{"compound": "α-cristobalite SiO2(101) with 4.9 single silanols per nm²", "system": "etch step (*CH2)(*O)2SiF + H(g) → (*O)2SiHF + *CH2• (H• breaking the Si-C back bond, from the Si side; CH2 in place of one of the site's O neighbours), 1.63 nm² cell", "method": "r2SCAN+rVV10", "q_Bader(Si, reacting atom) at the TS [e]": 3.15, "q_Bader(C, reacting atom) at the TS [e]": -1.02, "q_Bader(H, reacting atom) at the TS [e]": -0.48}